Calculated properties

At the r2SCAN level, BaLa2Se4 [I-42d] shows a volume of 28.8 Å³/atom.
At the r2SCAN level, Co8Ba8O23 [No. 38] (remark: the magnetic order is undecided) shows a largest atomic moment of 2.74 μB, a magnetisation of 0.05 T, a size of the spin polarisation at Fermi level of 15 % and a lead of parallel spins over the best other order of -21 meV per magnetic atom.
At the r2SCAN level, LiRb3S2 [No. 72] shows a net moment of 0.00 μB/atom.
At the r2SCAN level, CdNi4Ti [No. 216] shows a net moment of 0.00 μB/atom.
According to r2SCAN, PtRb2SbAs [No. 62] has a volume of 36.5 Å³/atom.
At the r2SCAN level, Heusler Co2MnTi [No. 225] shows a density of 7.33 g/cm³, an energy above competing phases of -36 meV/atom, a cohesive energy of 4.72 eV/atom and a states at Fermi level of 0.36 per eV per atom.
According to r2SCAN, InKGe2O6 [No. 15] has a density of 4.89 g/cm³, an energy above competing phases of -6 meV/atom and a cohesive energy of 4.72 eV/atom.
At the r2SCAN+U level, Co3Sc2F15 [Pmm2] shows a volume of 15.3 Å³/atom.
At the r2SCAN level, CoVO3 [Cmcm] shows a largest atomic moment of 2.45 μB, a magnetisation of 0.67 T and a lead of parallel spins over the best other order of 3 meV per magnetic atom.
According to r2SCAN, Cd14Au3Sr2 [No. 166] has an energy of formation of -0.27 eV/atom.
According to PBE, Ca4Ni3C5 [C2/m] has a net moment of 0.00 μB/atom.
According to PBE, CoSr2O3F [No. 129] has an energy of formation of -2.38 eV/atom.
At the HSE06, on the structure from r2SCAN+rVV10 level, TcLaSrN4 [No. 4] shows an electronic permittivity in HSE06 of 5.12.
At the r2SCAN level, In2Rh2CaLi [No. 11] shows a calculated band gap of 0.00 eV.
At the a learned potential, on a structure that the potential relaxed and DFT didn't level, Li9Sn2Si [Pm] shows a volume by a learned potential, on a structure that it relaxed and DFT didn't of 16.51 Å³ per atom, a formation energy by a learned potential, on a structure that it relaxed and DFT didn't of -0.371 eV per atom and an energy above rivals by a learned potential, on a structure that it relaxed and DFT didn't of 10 meV per atom.
At the r2SCAN+U level, InFeSr2O5 [No. 46] shows an energy of formation of -2.41 eV/atom.